Simulation summary

1. tetragonal Zn6As2Se3 [I-4m2]: r²SCAN+rVV10 magnetic moment per atom 0.00 μB per atom
2. MgNbN2 [P63/mmc]: DFT (r2SCAN) magnetic moment per atom 0.00 μB per atom
3. orthorhombic KInSe2 [Pbca]: DFT (r2SCAN) magnetic moment per atom 0.00 μB per atom
4. hexagonal Ac5Sn3O [P63/mcm]: r²SCAN+rVV10 magnetic moment per atom 0.00 μB per atom
5. ScRhGe [Pnma]: DFT (r2SCAN) magnetic moment per atom 0.00 μB per atom
6. monoclinic HfV3O8 [Pc]: r²SCAN+U (remark: the magnetic order is undecided) magnetic moment per atom 0.08 μB per atom
7. hexagonal CsTa3Te3 [P63/m]: rev-vdW-DF2 magnetic moment per atom 0.00 μB per atom
8. orthorhombic Au6Sn7Si3P12 [Cmm2]: r²SCAN+rVV10 magnetic moment per atom 0.00 μB per atom
9. SrCa2LaIr [C2/m]: DFT (r2SCAN) magnetic moment per atom 0.00 μB per atom
10. orthorhombic Ta3H2 [Cccm]: r²SCAN+rVV10 magnetic moment per atom 0.00 μB per atom
11. rhombohedral Hg3SbO2F6 [R-3m]: r²SCAN+rVV10 magnetic moment per atom 0.00 μB per atom
12. monoclinic La2YTa2SbO12 [C2/c]: HSEsol magnetic moment per atom 0.00 μB per atom
13. monoclinic TiCu3Au [Cm]: DFT (LDA) magnetic moment per atom 0.00 μB per atom
14. orthorhombic Rb2HgGe [Cmcm]: r²SCAN+rVV10 magnetic moment per atom 0.00 μB per atom
15. monoclinic Na2ZnSnO4 [Pc]: r²SCAN+rVV10 magnetic moment per atom 0.00 μB per atom
16. monoclinic Hg2ZnTe3 [Cc]: DFT (r2SCAN) magnetic moment per atom 0.00 μB per atom